formula & space group & system & theory & remark & result \\
\hline
organosilica glass (SiCOH) with equimolar CH3 and Si (model composition Si$_{22}$C$_{22}$O$_{33}$H$_{66}$) & - & reaction Si-O + H2 → Si-H + H-O of one molecule with one Si-O bond, one bond chosen as representative, 1.64 Å long, coordination 2 O + 2 C at the attacked Si and 2 Si at the leaving O, angle at that O 149° & PBE0-D3(BJ) on r2SCAN+rVV10 geometries & the same calculation in r2SCAN+rVV10 missed its lab check on reaction energies; the glass is a bond-switching model & ΔE$_{r}$ with respect to the isolated gas molecule and the empty glass host (exothermic if < 0) 1.06 eV \\
SiO$_{2}$(101) (α-cristobalite, 4.9 single silanols/nm²) & - & loss peak (mostly the O-H stretch of OH bonded to Hf; the higher in wavenumber of 2 such) in the infrared difference spectrum (after less before, reacting groups only, field normal to the surface, 20 cm-1 line width) of the step Hf-O-H* + SiCl4 → Hf-O-SiCl3* + HCl (earlier: HfCl4 binds at O-H and loses Cl as HCl, then H2O replaces the grafted group's Cl with OH, releasing HCl (three times)), A$_{cell}$ = 1.6 nm² & r2SCAN+rVV10 & not checked against measurements; the product may have lower forms & equivalent single-line IR intensity of the bleach (peak-height basis, per cell) 100 km/mol \\
(Y, Nb) co-doped CaTiO$_{3}$ perovskite (1 Y and 1 Nb on Ti sites per 8 f.u.) & - & lowest-energy configuration found, zero stress, space group P1, pseudocubic axes with a ≤ b ≤ c & PBEsol on r2SCAN+rVV10 geometries & not checked against measurements & average Born effective charge of O along the a axis -2.92 e; mean Born effective charge Z*$_{bb}$ of O -2.90 e; mean Z*$_{cc}$(O) -2.80 e \\
reaction [SiO$_{2}$(OH)$_{2}$]²⁻ + C$_{6}$H$_{8}$O$_{7}$ ⇌ [Si(C$_{6}$H$_{5}$O$_{7}$)(OH)$_{3}$]²⁻ + H$_{2}$O in aqueous solution & - & ligand, in any protonation state: citrate & r2SCAN-D4/SMD//B3LYP-D4 with 12 explicit outer waters & not checked against measurements, and ωB97M-V/SMD's mean absolute error on binding constants is 1.8 log units & decimal logarithm of the equilibrium constant K at 25 °C 9.9 \\
aqueous half-reaction [Cu(NO3)(H2O)5]⁺ + e⁻ ⇌ [Cu(NO3)(H2O)3] + 2 H2O & - & ligand, in any protonation state: nitrate & PBE0-D3(BJ)/SMD//B3LYP-D4 with no outer waters and a literature proton hydration energy & the same calculation in ωB97M-V/SMD missed its lab check; the method's mean absolute error on like measurements is 0.38 V & standard reduction potential vs. SHE 0.48 V \\
BAs & F$\bar{4}$3m & intrinsic stacking fault (ISF) on (111), 3% compressive strain normal to the plane, including the work done against the constant normal stress & HSE06 on r2SCAN geometries & not checked against measurements & planar fault energy 111 mJ/m² \\
gas-phase oxidative insertion of Rh(acac) into CH$_{3}$OH to give RhH(CH$_{3}$O)(acac) & - & acac: acetylacetonate & ωB97X-D3(BJ) & - & charge on the rhodium centre in the product by Hirshfeld partitioning 0.43 e \\
organosilicate glass (SiCOH) with 25% of the bridging O atoms replaced by CH$_{2}$ (Si$_{32}$C$_{16}$O$_{48}$H$_{32}$ supercell) & - & one HCl molecule, at the transition state in one cell's bottleneck window, ringed by 10 silicon, 3 carbon and 7 oxygen atoms, centered 1.3 Å from the nearest atom of the unperturbed matrix, closest approach 1.71 Å between hydrogen and oxygen & r2SCAN+rVV10 & the glass is a bond-switching model; the top is approximate, as no saddle converged & highest harmonic normal-mode frequency of the gas species with the glass network fixed 2490 cm^-1; ω$_{harm}$ of the guest (2nd highest mode, fixed host) 670 cm^-1; 3rd highest harmonic normal-mode frequency of the gas species with the glass network fixed 520 cm^-1; 4th highest harmonic vibrational wavenumber of the guest in the rigid glass 230 cm^-1; 5th highest harmonic vibrational wavenumber of the guest in the rigid glass 130 cm^-1 \\
reaction RuCl(OH)(g) → Ru(OH)(g) + Cl(g) & - & - & ωB97M-V//ωB97X-D3(BJ) & not checked against measurements & bond dissociation energy D_0 4.12 eV \\
the gas-phase dissociative electron attachment e⁻ + WBr4 → WBr3⁻ + Br & - & - & CCSD(T)//ωB97X-D3(BJ) & not checked against measurements & E$_{th}$ (thermochemical, 0 K) 1.09 eV \\
HfF$_{4}$ (100) with one HfF$_{4}$ unit added & - & reaction Hf(CH3)2* + F* + Al(CH3)3(g) → Hf(CH3)3* + AlF(CH3)2(g) at the added Hf atom (originally bonded to 6 F), A = 1.52 nm² per surface cell & ωB97M-V//r2SCAN+rVV10 & not checked against measurements & reaction energy ΔE for taking up the ligand 0.65 eV \\
isolated neutral Be–Ta atom pair & - & putative electronic ground state & scalar-relativistic r2SCAN & - & highest occupied molecular orbital energy at a separation of 1.6 Å -4.12 eV; highest occupied molecular orbital energy at a separation of 1.8 Å -4.13 eV; highest occupied molecular orbital energy at a separation of 2 Å -4.15 eV; highest occupied molecular orbital energy at a separation of 2.2 Å -4.12 eV \\
CaF$_{2}$ & Fm$\bar{3}$m & zinc interstitial defect & r2SCAN & - & Q$_{Bader}$(Zn), q = +2 1.45 e; Q$_{Bader}$(Zn), q = 0 0.20 e; Q$_{Bader}$(Zn), q = -2 -1.00 e \\
monoclinic HfO2 & P21/c & Mn on Hf's site & r2SCAN & - & Mn site-projected magnetic moment inside the PAW augmentation sphere, defect charge -1 3.75 μ_B; Mn site-projected magnetic moment inside the PAW augmentation sphere, defect charge -2 4.52 μ_B \\
silicon dangling bond with three silicon back bonds near the interface of HfO$_{2}$ on SiO$_{2}$/Si(001) & - & 0.6 Å into the Si from interface 4, the lower (001) face of Si against SiO2, total charge 0, reaction: Si• + NH3 → Si-NH2 + H & HISS & one path at one site in one model; the bonds that change differ from those named; the released atom ends up bonded, not free; the products have a lower arrangement; not checked against measurements & energy change from the isolated neutral dangling bond and gaseous NH$_{3}$ to the final state 1.16 eV \\
the gas-phase dissociative ionization e⁻ + CHF=CH → CHFC + H⁺ + 2 e⁻ & - & parent molecule: 2-fluorovinyl radical & ωB97M-V//ωB97X-D3(BJ) & not checked against measurements & E$_{th}$ (thermochemical, 0 K) 17.40 eV \\
dissociation of adsorbed SiH$_{2}$Br into adsorbed SiH$_{2}$ and Br on Mo(321) & - & - & RPBE//rev-vdW-DF2 & - & activation energy (E$_{a}$) relative to the adsorbed reactant state 0.24 eV \\
amorphous SiOCN with 11% H (modelled as Si40O40N18C10H14) & - & one Cl2 molecule, at one cell's bottleneck, in a ring of 8 Si, 1 C, 2 N and 5 O atoms, centred 2.14 Å from the nearest atom of the undisturbed glass, closest contact Cl to H 2.41 Å & PBE0-D3(BJ) on r2SCAN+rVV10 geometries & not checked against measurements; the glass is a bond-switching model; for the intact gas, which may also react with the glass & activation energy of permeability (peak of the lowest-barrier path across the glass, gas-phase reference) 0.51 eV; migration barrier from the lowest-energy site to the highest saddle point on the most favorable path through the glass 0.90 eV \\
hydroxyl-terminated MgO(111) slab (13.1 bridging OH/nm²) that has adsorbed 2.2 HF/nm² & - & A = 0.92 nm² per surface cell & r2SCAN+rVV10 & a rebuilt layer, which a real surface needn't reach & total number of ruptured back bonds in the cell 6 \\
clean (111) surface of rhodium & - & Al atom (bonded to O and 2 C, and to 2 Rh of the surface) of intact adsorbed AlMe2(OiPr), surface coverage 1.01 nm⁻² & r2SCAN ΔSCF on r2SCAN+rVV10 geometries & not checked against measurements; partly dissociated, with a bond stretched by over 18%; at best metastable, as a reacted form is lower & core-level Al 2p3/2 binding-energy shift (relative to Al bonded to O and 2 C in gaseous AlMe2(OiPr), after adding the adsorbate-free surface's work function) -1.52 eV; initial-state part of the Al 2p3/2 shift (relative to Al bonded to O and 2 C in gaseous AlMe2(OiPr), after adding the adsorbate-free surface's work function) 1.31 eV; final-state (screening) part of the Al 2p3/2 shift (relative to Al bonded to O and 2 C in gaseous AlMe2(OiPr), after adding the adsorbate-free surface's work function) -2.83 eV \\
gas-phase reaction AsH2(OEt) → AsH3 + MeCHO & - & - & PBE0-D3(BJ) & not checked against measurements & molar enthalpy of reaction, Δ_rH_m, at 298 K 44.7 kJ mol⁻¹; reaction entropy ΔS$_{r}$ (298 K, 1 bar) 159 J/(mol K) \\
bare Pt(111) & - & reaction Mo(CO)6 → Mo(CO)5* + CO*, 1.07 nm² cell, gas at 10 Pa & transition-state theory on rev-vdW-DF2//r2SCAN+rVV10 & this method missed its lab check on sticking probabilities; a lower, reacted state exists; its electronic state is in doubt & log10 of the net rate per site in s⁻¹ at 150 °C, ignoring competing reactions 4.2; log10 of the net rate per site in s⁻¹ at 250 °C, ignoring competing reactions 4.2; log10 of the net rate per site in s⁻¹ at 350 °C, ignoring competing reactions 4.1; log10 of the net rate per site in s⁻¹ at 450 °C, ignoring competing reactions 4.1 \\
the reaction CH3C(C)C(CH)CH3* → CH3C(C)C(C)CH3* + H* on Ru(0001) & - & - & RPBE//rev-vdW-DF2 & - & activation energy (E$_{a}$) relative to the adsorbed reactant state 0.30 eV \\
TiP-type HfP & P6$_{3}$/mmc & - & rev-vdW-DF2 & not checked against measurements & ΔG$_{f}$(200 °C) in the harmonic approximation, relative to solid Hf and black P -1.307 eV atom⁻¹; ΔG$_{f}$(300 °C) in the harmonic approximation, relative to solid Hf and black P -1.302 eV atom⁻¹; ΔG$_{f}$(400 °C) in the harmonic approximation, relative to solid Hf and black P -1.296 eV atom⁻¹ \\